Simulation summary

At the r2SCAN level, IrZnGa2 (space group Cmcm) shows a states at the Fermi level of 0.35 per eV per atom. According to r2SCAN, beta-Dy has a states at the Fermi level of 2.20 per eV per atom. At the r2SCAN level, CaIrGa (space group Pnma, orthorhombic) shows a states at the Fermi level of 0.43 per eV per atom. At the r2SCAN level, Ba8Ag2P (space group C2/m, monoclinic) shows a states at the Fermi level of 0.70 per eV per atom. According to r2SCAN, NiAuF (space group Pmn21, orthorhombic) has a states at the Fermi level of 0.27 per eV per atom. According to r2SCAN+rVV10, Ba2GaSbAs (space group P21/m, monoclinic) has a states at the Fermi level of 0.42 per eV per atom. According to r2SCAN, Fe11Co5 (space group P4/mmm, tetragonal) has a states at the Fermi level of 0.39 per eV per atom. At the r2SCAN level, TmZnSn2 (space group P4/nmm) shows a states at the Fermi level of 0.39 per eV per atom. According to r2SCAN, AgGa2 (space group I4/mcm) has a states at the Fermi level of 0.36 per eV per atom. According to r2SCAN, HfCoRhCu (space group Pmmm, orthorhombic) has a states at the Fermi level of 0.39 per eV per atom. According to r2SCAN, SrLaAuSi3 (space group Fmmm, orthorhombic) has a states at the Fermi level of 0.42 per eV per atom. At the r2SCAN level, Ti2Pd2Sn (space group R-3m, rhombohedral) shows a states at the Fermi level of 0.47 per eV per atom. According to r2SCAN, CoPd2Ag (space group P4/mmm, tetragonal) has a states at the Fermi level of 0.74 per eV per atom. At the r2SCAN level, La3CoAl3Ge2 (space group P-62m) shows a states at the Fermi level of 0.30 per eV per atom. According to r2SCAN, V4CoIr4 (space group I4/mmm, tetragonal) has a states at the Fermi level of 0.72 per eV per atom. At the r2SCAN level, RuRh5Ga6 (space group Immm, orthorhombic) shows a states at the Fermi level of 0.17 per eV per atom. According to r2SCAN, TaRh5In4 (space group P4/mmm, tetragonal) has a states at the Fermi level of 0.50 per eV per atom. At the r2SCAN level, YIr2P (space group I41/amd, tetragonal) shows a states at the Fermi level of 0.43 per eV per atom. At the r2SCAN level, AuSnP2 (space group C2/m, monoclinic) shows a states at the Fermi level of 0.24 per eV per atom. At the r2SCAN+rVV10 level, Sr2AuSb2 (space group C2/m, monoclinic) shows a states at the Fermi level of 0.067 per eV per atom. According to r2SCAN+rVV10, K2CrNpTe4 (space group P2/m, monoclinic) has a states at the Fermi level of 0.20 per eV per atom. At the r2SCAN level, PdAuBi (space group I4mm, tetragonal) shows a states at the Fermi level of 0.36 per eV per atom. According to r2SCAN, PuOsB4 (space group Cmmm, orthorhombic) has a states at the Fermi level of 0.32 per eV per atom. According to r2SCAN, Sr2MnPd4Ge3 (space group P-4m2) has a states at the Fermi level of 0.44 per eV per atom.